Computed values

Task: estimate the r2SCAN+U result for 3R-cuprous ferrite.
Answer: vibrational free energy (50 K) 61 meV/atom, vibrational free energy (100 K) 59 meV/atom, vibrational free energy (200 K) 48 meV/atom, vibrational free energy (298 K) 29 meV/atom, vibrational free energy (600 K) -66 meV/atom and vibrational free energy (1000 K) -248 meV/atom

Task: estimate the DFT-r2SCAN result for barium nonahydridorhenate in No. 63.
Answer: vibrational free energy (50 K) 179 meV/atom, vibrational free energy (100 K) 177 meV/atom, vibrational free energy (200 K) 170 meV/atom, vibrational free energy (298 K) 158 meV/atom, vibrational free energy (600 K) 103 meV/atom and vibrational free energy (1000 K) -8 meV/atom

Q: What does DFT-r2SCAN give for BaY3B4O12 in No. 155?
A: The vibrational free energy (50 K) is 86 meV/atom, the vibrational free energy (100 K) is 84 meV/atom, the vibrational free energy (200 K) is 74 meV/atom, the vibrational free energy (298 K) is 57 meV/atom, the vibrational free energy (600 K) is -27 meV/atom and the vibrational free energy (1000 K) is -191 meV/atom.

Q: What does DFT-r2SCAN give for sodium trititanate in No. 11?
A: The vibrational free energy (50 K) is 66 meV/atom, the vibrational free energy (100 K) is 65 meV/atom, the vibrational free energy (200 K) is 56 meV/atom, the vibrational free energy (298 K) is 39 meV/atom, the vibrational free energy (600 K) is -48 meV/atom and the vibrational free energy (1000 K) is -219 meV/atom.

Task: estimate the DFT-r2SCAN result for perovskite holmium scandate.
Answer: vibrational free energy (50 K) 62 meV/atom, vibrational free energy (100 K) 60 meV/atom, vibrational free energy (200 K) 51 meV/atom, vibrational free energy (298 K) 34 meV/atom, vibrational free energy (600 K) -56 meV/atom and vibrational free energy (1000 K) -231 meV/atom

Q: What does r2SCAN+rVV10 give for RbCu3Se2 in P-3m1?
A: The vibrational free energy (50 K) is 23 meV/atom, the vibrational free energy (100 K) is 15 meV/atom, the vibrational free energy (200 K) is -12 meV/atom, the vibrational free energy (298 K) is -51 meV/atom, the vibrational free energy (600 K) is -214 meV/atom and the vibrational free energy (1000 K) is -491 meV/atom.

Q: What does r2SCAN+U+rVV10 give for Mo2MnO8 in No. 2?
A: The vibrational free energy (50 K) is 78 meV/atom, the vibrational free energy (100 K) is 77 meV/atom, the vibrational free energy (200 K) is 69 meV/atom, the vibrational free energy (298 K) is 55 meV/atom, the vibrational free energy (600 K) is -24 meV/atom and the vibrational free energy (1000 K) is -181 meV/atom.

Task: estimate the DFT-r2SCAN result for LaAg2Si2 in I4/mmm.
Answer: vibrational free energy (50 K) 31 meV/atom, vibrational free energy (100 K) 26 meV/atom, vibrational free energy (200 K) 6 meV/atom, vibrational free energy (298 K) -25 meV/atom, vibrational free energy (600 K) -164 meV/atom and vibrational free energy (1000 K) -407 meV/atom

Task: estimate the r2SCAN+rVV10 result for MgZnTe2 in Pmn21.
Answer: vibrational free energy (50 K) 25 meV/atom, vibrational free energy (100 K) 19 meV/atom, vibrational free energy (200 K) -5 meV/atom, vibrational free energy (298 K) -41 meV/atom, vibrational free energy (600 K) -195 meV/atom and vibrational free energy (1000 K) -457 meV/atom

Q: What does DFT-r2SCAN give for Hg2GeSiP4 in No. 82?
A: The vibrational free energy (50 K) is 42 meV/atom, the vibrational free energy (100 K) is 38 meV/atom, the vibrational free energy (200 K) is 19 meV/atom, the vibrational free energy (298 K) is -8 meV/atom, the vibrational free energy (600 K) is -133 meV/atom and the vibrational free energy (1000 K) is -356 meV/atom.

Q: What does r2SCAN+U give for WScF6 in No. 148?
A: The vibrational free energy (50 K) is 51 meV/atom, the vibrational free energy (100 K) is 48 meV/atom, the vibrational free energy (200 K) is 35 meV/atom, the vibrational free energy (298 K) is 13 meV/atom, the vibrational free energy (600 K) is -95 meV/atom and the vibrational free energy (1000 K) is -294 meV/atom.

Q: What does r2SCAN+rVV10 give for ordered Hg0.25Cd0.75Te in No. 215?
A: The vibrational free energy (50 K) is 15 meV/atom, the vibrational free energy (100 K) is 6 meV/atom, the vibrational free energy (200 K) is -28 meV/atom, the vibrational free energy (298 K) is -73 meV/atom, the vibrational free energy (600 K) is -258 meV/atom and the vibrational free energy (1000 K) is -562 meV/atom.

Q: What does r2SCAN+rVV10 give for 1T-platinum ditelluride?
A: The vibrational free energy (50 K) is 22 meV/atom, the vibrational free energy (100 K) is 16 meV/atom, the vibrational free energy (200 K) is -9 meV/atom, the vibrational free energy (298 K) is -46 meV/atom, the vibrational free energy (600 K) is -202 meV/atom and the vibrational free energy (1000 K) is -469 meV/atom.

Q: What does r2SCAN+rVV10 give for TiCu2Cs2Se4 in No. 132?
A: The vibrational free energy (50 K) is 24 meV/atom, the vibrational free energy (100 K) is 18 meV/atom, the vibrational free energy (200 K) is -8 meV/atom, the vibrational free energy (298 K) is -45 meV/atom, the vibrational free energy (600 K) is -202 meV/atom and the vibrational free energy (1000 K) is -469 meV/atom.

Q: What does r2SCAN+U give for Ga2MnF6 in No. 15?
A: The vibrational free energy (50 K) is 47 meV/atom, the vibrational free energy (100 K) is 44 meV/atom, the vibrational free energy (200 K) is 28 meV/atom, the vibrational free energy (298 K) is 3 meV/atom, the vibrational free energy (600 K) is -112 meV/atom and the vibrational free energy (1000 K) is -323 meV/atom.

Task: estimate the r2SCAN+rVV10 result for barium hexafluoroarsenate in No. 1.
Answer: vibrational free energy (50 K) 61 meV/atom, vibrational free energy (100 K) 58 meV/atom, vibrational free energy (200 K) 45 meV/atom, vibrational free energy (298 K) 23 meV/atom, vibrational free energy (600 K) -78 meV/atom and vibrational free energy (1000 K) -269 meV/atom

Q: What does DFT-r2SCAN give for TaRuAs in F-43m?
A: The vibrational free energy (50 K) is 34 meV/atom, the vibrational free energy (100 K) is 31 meV/atom, the vibrational free energy (200 K) is 15 meV/atom, the vibrational free energy (298 K) is -11 meV/atom, the vibrational free energy (600 K) is -136 meV/atom and the vibrational free energy (1000 K) is -359 meV/atom.

Q: What does DFT-r2SCAN give for Na5Gd4Si4O16F in I-4?
A: The vibrational free energy (50 K) is 70 meV/atom, the vibrational free energy (100 K) is 69 meV/atom, the vibrational free energy (200 K) is 58 meV/atom, the vibrational free energy (298 K) is 41 meV/atom, the vibrational free energy (600 K) is -49 meV/atom and the vibrational free energy (1000 K) is -223 meV/atom.

Task: estimate the DFT-r2SCAN result for Cu2MgSnSe4 in I-42m.
Answer: vibrational free energy (50 K) 27 meV/atom, vibrational free energy (100 K) 22 meV/atom, vibrational free energy (200 K) -1 meV/atom, vibrational free energy (298 K) -35 meV/atom, vibrational free energy (600 K) -183 meV/atom and vibrational free energy (1000 K) -438 meV/atom

Q: What does DFT-r2SCAN give for Mg3NF3 in No. 221?
A: The vibrational free energy (50 K) is 63 meV/atom, the vibrational free energy (100 K) is 62 meV/atom, the vibrational free energy (200 K) is 55 meV/atom, the vibrational free energy (298 K) is 40 meV/atom, the vibrational free energy (600 K) is -42 meV/atom and the vibrational free energy (1000 K) is -208 meV/atom.

Q: What does DFT-r2SCAN give for BiSr4O6 in No. 167?
A: The vibrational free energy (50 K) is 39 meV/atom, the vibrational free energy (100 K) is 36 meV/atom, the vibrational free energy (200 K) is 20 meV/atom, the vibrational free energy (298 K) is -6 meV/atom, the vibrational free energy (600 K) is -127 meV/atom and the vibrational free energy (1000 K) is -345 meV/atom.

Q: What does DFT-r2SCAN give for Hf8C5N3 in R-3m?
A: The vibrational free energy (50 K) is 65 meV/atom, the vibrational free energy (100 K) is 63 meV/atom, the vibrational free energy (200 K) is 53 meV/atom, the vibrational free energy (298 K) is 35 meV/atom, the vibrational free energy (600 K) is -56 meV/atom and the vibrational free energy (1000 K) is -231 meV/atom.

Task: estimate the r2SCAN+U result for iron(II) titanate in No. 9.
Answer: vibrational free energy (50 K) 66 meV/atom, vibrational free energy (100 K) 65 meV/atom, vibrational free energy (200 K) 58 meV/atom, vibrational free energy (298 K) 43 meV/atom, vibrational free energy (600 K) -38 meV/atom and vibrational free energy (1000 K) -202 meV/atom

Q: What does DFT-r2SCAN give for PtMgTeO6 in No. 102?
A: The vibrational free energy (50 K) is 78 meV/atom, the vibrational free energy (100 K) is 77 meV/atom, the vibrational free energy (200 K) is 70 meV/atom, the vibrational free energy (298 K) is 57 meV/atom, the vibrational free energy (600 K) is -16 meV/atom and the vibrational free energy (1000 K) is -167 meV/atom.

Task: estimate the DFT-r2SCAN result for TiCaN2 in No. 59.
Answer: vibrational free energy (50 K) 69 meV/atom, vibrational free energy (100 K) 67 meV/atom, vibrational free energy (200 K) 59 meV/atom, vibrational free energy (298 K) 44 meV/atom, vibrational free energy (600 K) -40 meV/atom and vibrational free energy (1000 K) -206 meV/atom

Task: estimate the DFT-r2SCAN result for IrP2O7 in No. 2.
Answer: vibrational free energy (50 K) 97 meV/atom, vibrational free energy (100 K) 96 meV/atom, vibrational free energy (200 K) 89 meV/atom, vibrational free energy (298 K) 77 meV/atom, vibrational free energy (600 K) 9 meV/atom and vibrational free energy (1000 K) -132 meV/atom

Task: estimate the r2SCAN+rVV10 result for C10H12FeN6O2PdS4 in P-1.
Answer: vibrational free energy (50 K) 174 meV/atom, vibrational free energy (100 K) 172 meV/atom, vibrational free energy (200 K) 163 meV/atom, vibrational free energy (298 K) 149 meV/atom, vibrational free energy (600 K) 81 meV/atom and vibrational free energy (1000 K) -50 meV/atom

Q: What does DFT-r2SCAN give for yttrium platinum borocarbide in No. 139?
A: The vibrational free energy (50 K) is 61 meV/atom, the vibrational free energy (100 K) is 58 meV/atom, the vibrational free energy (200 K) is 44 meV/atom, the vibrational free energy (298 K) is 22 meV/atom, the vibrational free energy (600 K) is -85 meV/atom and the vibrational free energy (1000 K) is -281 meV/atom.

Task: estimate the DFT-r2SCAN result for SnCoZr in No. 189.
Answer: vibrational free energy (50 K) 30 meV/atom, vibrational free energy (100 K) 27 meV/atom, vibrational free energy (200 K) 9 meV/atom, vibrational free energy (298 K) -21 meV/atom, vibrational free energy (600 K) -153 meV/atom and vibrational free energy (1000 K) -389 meV/atom

Task: estimate the r2SCAN+U result for molybdenum(III) oxide in No. 167.
Answer: vibrational free energy (50 K) 67 meV/atom, vibrational free energy (100 K) 66 meV/atom, vibrational free energy (200 K) 58 meV/atom, vibrational free energy (298 K) 43 meV/atom, vibrational free energy (600 K) -39 meV/atom and vibrational free energy (1000 K) -203 meV/atom

Q: What does DFT-r2SCAN give for Sr4LaO10B3 in No. 8?
A: The vibrational free energy (50 K) is 79 meV/atom, the vibrational free energy (100 K) is 77 meV/atom, the vibrational free energy (200 K) is 66 meV/atom, the vibrational free energy (298 K) is 47 meV/atom, the vibrational free energy (600 K) is -44 meV/atom and the vibrational free energy (1000 K) is -217 meV/atom.

Q: What does DFT-r2SCAN give for In2F3 in No. 12?
A: The vibrational free energy (50 K) is 33 meV/atom, the vibrational free energy (100 K) is 28 meV/atom, the vibrational free energy (200 K) is 7 meV/atom, the vibrational free energy (298 K) is -24 meV/atom, the vibrational free energy (600 K) is -161 meV/atom and the vibrational free energy (1000 K) is -403 meV/atom.